Simulation summary

Formula & Space group & Functional & Result \\
\hline
NbWMo2 & P4/mmm & r²SCAN & unscreened plasma energy of free electrons 7.66 eV; lowest plasmon 11.27 eV; plasmonic quality −ε1/ε2 at 633 nm 0.12; sunlight absorbed by an opaque piece 35 %; daylight through a 10 nm film 19 %; width of hyperbolic range 0.00 eV \\
rhombohedral YPd₄Al₃ & #166 & r²SCAN & unscreened plasma energy of free electrons 5.40 eV; least unscreened plasma energy over polarisations 4.60 eV; lowest plasmon 14.82 eV; plasmonic quality −ε1/ε2 at 633 nm 1.4; sunlight absorbed by an opaque piece 29 %; daylight through a 10 nm film 44 % \\